Computed values

PBEsol on HSE06 geometries gives Ag(Mg) in rock-salt MgO (charge +1, spin 1, about Oh symmetry, nucleus: Mg with 6 O at 2.08 to 2.13 Å, 3.01 Å from the atom with the most spin, mean of 12 alike) (remark: the isotropic part lacks core polarization) an A_iso(²⁵Mg) of 0.51 MHz and an axial component b of the ²⁵Mg hyperfine tensor (A_∥ = A_iso + 2b) of -0.09 MHz.
DFT-HSE06 gives C on O's site next to Mg on Zr's site in monoclinic ZrO2 (P21/c) (charge -1, spin 1/2, on the O site with 3 Zr at a mean 2.09 Å, about C1 symmetry, nucleus: Mg with 6 O at 2.03 to 2.43 Å and 1 C at 2.50 Å, part of the defect, 2.5 Å from the atom with the most spin) (remark: this charge is never the stable one; the isotropic part lacks core polarization) an A_iso(²⁵Mg) of 0.63 MHz and an axial component b of the ²⁵Mg hyperfine tensor (A_∥ = A_iso + 2b) of -0.13 MHz.